Computed values

ordered Ba0.5Ca0.5ZrO3 (Imm2); r2SCAN, static, by perturbation theory; largest static d for like polarisations: 3.12 pm/V; powder-averaged static d: 1.44 pm/V
Ga2O7PbSb2 (R32); r2SCAN, static, by perturbation theory; largest static d for like polarisations: 3.83 pm/V; powder-averaged static d: 2.64 pm/V
AgF4O2Re (P-421m); r2SCAN, static, by perturbation theory; largest static d for like polarisations: 2.47 pm/V; powder-averaged static d: 1.80 pm/V
CCsKO3 (P63/mmc); the static χ⁽²⁾, static, by perturbation theory; largest static d for like polarisations: 0.00 pm/V; powder-averaged static d: 0.00 pm/V